{"compound": "SrCu2Al9", "space_group": "I41/amd, no. 141", "method": "r2SCAN", "formation energy from the elements [eV atom⁻¹]": -0.16}